| compound | space group | system | method | remark | result |
|---|---|---|---|---|---|
| C_O defect near the interface between amorphous SiO₂ and the amorphous InGaZnO₄ beneath it | - | 2.5 Å into the amorphous InGaZnO4 from interface 2 | HISS | one site in one model; the glass itself may hold the carrier; includes a wider rearrangement of the stack; an unsure charge correction; its depth differs with its charge; the same calculation in HSE06 missed its lab check | transition level above valence band of amorphous InGaZnO4 (+4/-2) 3.17 eV |
| gas-phase insertion MoHCp(CO)3 + SiF2 → Mo(SiHF2)Cp(CO)3 | - | - | PW6B95-D3(BJ)//ωB97X-D3(BJ) | the same calculation in ωB97M-V missed its lab check on transition metals' reaction enthalpies | reaction enthalpy at 298 K -187.5 kJ/mol |
| amorphous phase of In-Ga-Zn-O with 2:3:1 cation stoichiometry | - | O atom (bonded to 3 Ga at 1.86 to 1.89 Å), defect-free, quenched sample 5 | DFT-r2SCAN | such values missed their lab check; a learned potential made the glass | quadrupole coupling C_Q of ¹⁷O 4.45 MHz; field-gradient asymmetry η 0.46 |
| reaction of the F⁻ anion with TaO(OH)₂–OTaO(OH)₂ (model compound for Ta₂O₅) that cleaves the Ta–O linkage in water | - | 1 further explicit water, etchant at 1 mol/L, a path on which the metal first binds the new group | PBE0-D3(BJ)/SMD//B3LYP-D4 | this method missed its lab check; in ωB97M-V/SMD it lies below a neighboring minimum, so is no barrier from that side; includes the metal's uptake of water; the metal may hold too few waters; with so few waters the separated reactants lie too high, so the etchant seems too reactive; forms with a further bridge, which can be much lower, were left out | Gibbs energy of the first transition state relative to the separated reactants (Ta-F forms, 25 °C) -39.9 kJ/mol |
| reaction Al(N(CH3)2)2(dmap)* → Al(N(CH3)2)2* + dmap* on Al-terminated Ni2Al3(10-11) | - | dmap: 1-dimethylamino-2-propoxide | rev-vdW-DF2 | this method puts whole depositions too far uphill | reaction energy (each species adsorbed separately) -0.18 eV |
| Sc-doped polar orthorhombic HfO₂ (Pca2₁) with Sc on 12.5% of cation sites and charge-compensating vacancies on 3.12% of O sites | - | (111) film at +2% biaxial strain, one quasi-random Hf28Sc4O62 cell, uniform polarization reversal with oxygen crossing the cation planes, through Pbcm | DFT-PBEsol | not checked against measurements | switching barrier 155.3 meV per formula unit; energy of the reversed state relative to the start, with the dopants left in place 1.1 meV per formula unit; spontaneous polarization (half the charge switched along c) 67.1 μC/cm² |
| aqueous-phase oxidation of GeH₂(OH)-SeGeH₃ (a model cluster for GeSe) with H₂O₂ at the Ge-Se bond | - | 3 further explicit waters, etchant at 1 mol/L, multistep oxidation | PBE0-D3(BJ)/SMD//B3LYP-D4 | this method missed its lab check | Gibbs energy of the reactant complex relative to the separated reactants (25 °C) 15.4 kJ/mol; Gibbs energy of the first transition state relative to the separated reactants (Se-O forms, O-O breaks and 2 H transfers, 25 °C) 114.1 kJ/mol; Gibbs energy of the first intermediate relative to the separated reactants (with the bond whole after the oxidant has split, 25 °C) -85.3 kJ/mol; Gibbs energy of the second transition state relative to the separated reactants (2 H transfers, 25 °C) -76.3 kJ/mol; Gibbs energy of the second intermediate relative to the separated reactants (with the bond whole after the oxidant has split, 25 °C) -105.4 kJ/mol; Gibbs energy of the third transition state relative to the separated reactants (Ge-O forms, Ge-Se breaks and H transfer, 25 °C) -85.1 kJ/mol |
| monoclinic ZrO2 | P21/c | F on O's site next to Mg on Zr's site, charge 0, spin 1/2, on the O site with 3 Zr at a mean 2.09 Å, about C1 symmetry, nucleus: Zr with 7 O at 2.05 to 2.25 Å, 2.25 Å from the atom with the most spin | DFT-HSE06 | this charge is never the stable one | quadrupole coupling eQVzz/h of ⁹¹Zr -28.5 MHz; field-gradient asymmetry η 0.37; net spin on the atom (in its Voronoi cell) -0.013 electrons; net s spin on the atom (in its PAW sphere) -0.003 electrons; net p spin on the atom (in its PAW sphere) -0.001 electrons; net d spin on the atom (in its PAW sphere) -0.010 electrons |
| bilayer of SnSSe (Se-Sn-S from the bottom) on GaSe midway between AbbA BcA and AbbA CaB stacking | - | sites lettered from the bottom, anions in capitals, strained to a common lattice | optB86b-vdW | not checked against measurements | electrostatic potential step (vacuum above minus below) -395.2 mV |
| five-coordinate site of ScF₃(100) | - | ligand transfer F* + SiCl3(CH3) → Cl* + SiFCl2(CH3), which hands Cl to a top Sc atom (originally bonded to 5 F), 1.62 nm² cell | transition-state theory on RPBE//r2SCAN+rVV10 | r2SCAN+rVV10 missed its lab check on barriers; the barrier may be largely the molecule's release from another site; this method's largest rise lies between other states | log10 of the rate of crossing the barrier in s⁻¹ (from the gas at 1 Torr, per free site, 150 °C) -8.8; log10 of the rate of crossing the barrier in s⁻¹ (from the gas at 1 Torr, per free site, 250 °C) -7.1; log10 of the rate of crossing the barrier in s⁻¹ (from the gas at 1 Torr, per free site, 350 °C) -5.9 |
| MeOH adsorbed on bare WC(0001), ending in W | - | coverage 1.14 per nm², intact | r2SCAN+rVV10 | this method missed its lab check | adsorption energy (negative if bound) -1.01 eV |
| ZrN | Fm-3m | Nb interstitial migration | RPBE on r2SCAN geometries | not checked against measurements | migration barrier (in all three dimensions) 1.11 eV; solution energy at the highest saddle (against bulk Nb) 10.89 eV |
| MoN | Pnma | Y(Mo) | optB86b-vdW on r2SCAN geometries | not checked against measurements; the perfect host can distort, which makes this less sure | solution energy (against bulk Y and bulk Mo) -0.98 eV |
| amorphous ternary oxide containing gallium and zinc in a mole ratio of 1 to 2 | - | O atom (neighbours Ga at 1.91 Å (which has 4 O), Zn at 2.01 Å (3 O), Zn at 2.01 Å (4 O), Zn at 2.01 Å (4 O); 2.94 Å from the defect) at an O vacancy holding one H (charge +1; as H on metal; the missing O was bonded to 1 Ga and 3 Zn; nearest metals Zn at 1.7 Å, Zn at 2.3 Å, Zn at 2.5 Å, Zn at 2.6 Å and Ga at 3.3 Å) | HSE06 ΔSCF on r2SCAN geometries | not checked against measurements; a learned potential made the glass; includes a lasting rearrangement of the glass; without the cell's charged background, about 0.2 eV higher per unit of positive charge | core-level O 1s binding-energy shift (relative to its element's mean in the defect-free film) 0.19 eV |
| amorphous Ga2O3 | - | O atom (bonded to 3 Ga; 2.92 Å from the defect) at an O vacancy with one H 2.1 Å away (charge -1; as H on metal; the missing O was bonded to 3 Ga; the metals nearest to the vacant site are Ga at 1.4 Å, Ga at 1.6 Å, Ga at 2.2 Å, Ga at 3.2 Å and Ga at 3.6 Å) | HSE06 on r2SCAN geometries | such values missed their lab check; a learned potential made the glass; metals trap two of the electrons | quadrupole coupling C_Q of ¹⁷O 6.40 MHz |
| CuCl₂(001) | - | reaction Cu* + 2 Cl* + CF3COOH(g) → Cu vacancy + CuCl(CF3COO)(g) + HCl(g) at a top Cu atom (originally bonded to 4 Cl), 1.67 nm² cell | rev-vdW-DF2//r2SCAN+rVV10 | r2SCAN+rVV10 missed its lab check on which materials etch; a lower magnetic state may exist; its electronic state is in doubt | overall reaction energy per atom removed 3.03 eV |
| Rh | Fm-3m | solute Mn on the (111) surface, unreconstructed, with the B step (close-packed, with a triangular microfacet), on the vicinal (332) surface with terraces 12.3 Å wide, one Mn per 8.0 Å of step, with Mn as an adatom on the terrace, in an fcc hollow | DFT-PBEsol | not checked against measurements; on a coarse k-mesh | energy above its best site as an adatom on the terrace 0.06 eV |
| interstitial Re in amorphous WSi₂ | - | relaxed from the largest voids, mean over sites | PBEsol on r2SCAN geometries | the same calculation in r2SCAN missed its lab check; a learned potential made the glass; other atoms move most in some hops; single hops understate the barrier to diffusion | barrier of the easiest single hop 1.64 eV; solution energy at the easiest hop's saddle (against bulk Re) 1.02 eV |
| beta-Si₃N₄ | - | nearest-neighbor B(Si)–Al(Si) pair, charge -1, spin 1/2, about Cs symmetry | PBEsol on HSE06 geometries | - | net spin on all the Al atoms 0.00 electrons; net spin on all the B atoms -0.01 electrons; net spin on all the N atoms 0.99 electrons; net spin on all the Si atoms 0.02 electrons |
| OH-terminated amorphous HfO₂ (6.7 OH nm⁻²) | - | band of the symmetric C-H stretch of CH3 bonded to Si (3 modes per cell) at the reacting site after the step O-H* + SiMe3(NMe2) → O-SiMe3* + HNMe2, 1.2 nm² cell | rev-vdW-DF2 | such values missed their lab check in r2SCAN+rVV10; one small patch, and a learned potential made the glass; the product may have lower forms | harmonic wavenumber (intensity-weighted mean) 2921 cm-1 |
| amorphous In-Ga oxide (In:Ga = 2:1) | - | O atom (neighbours Ga at 1.87 Å (which has 4 O), In at 2.10 Å (6 O), In at 2.13 Å (6 O)), defect-free, quenched sample 5, rearranged to a lower form, 1 eV broadening, energy scale calibrated to ZnO's measured peak | r2SCAN with half a core hole | not checked against measurements; a learned potential made the glass | peak cross-section of the O K-edge absorption (1st of 4 peaks) 0.82 Mb; peak cross-section of the O K-edge absorption (2nd of 4 peaks) 0.93 Mb; peak cross-section of the O K-edge absorption (3rd of 4 peaks) 1.06 Mb; peak cross-section of the O K-edge absorption (4th of 4 peaks) 0.79 Mb |
| an O vacancy with added N near the interface of amorphous HfO2 on amorphous InGa3Zn2O8 | - | 1.4 Å into the amorphous InGa3Zn2O8 from interface 1 | DFT-r2SCAN | one site in one model; includes a wider rearrangement of the stack; a lower state of another sort isn't counted; a lower structure may be missing; not checked against measurements | binding energy (positive if bound) relative to a free N atom (Fermi level at the CBM of amorphous InGa3Zn2O8) 2.42 eV |
| Ru(0001)-p(2×2)-O (θ = 1/4, hcp sites) | - | C atom (in C2H5; bonded to 3 H and C) of reacted ZnEt2 (split into C2H5Zn (on Ru) and C2H5 (on Ru)), coverage 0.57 per nm² | r2SCAN ΔSCF on r2SCAN+rVV10 geometries | its lab check passed, but had no case like this; other products may be lower | core-level C 1s binding energy (from the Fermi level, calibrated to one measured line) 284.37 eV |
| the reaction SiHF3* → SiHF2* + F* on Ir(100) | - | - | r2SCAN+rVV10//rev-vdW-DF2 | the same calculation in rev-vdW-DF2 missed its lab check; the path may rise further; it probably has a faster way to split; only an estimate, as no saddle converged; a reactant or product has no intact minimum; further bonds break past the saddle | energy of the transition state relative to the gas-phase reactant -0.12 eV |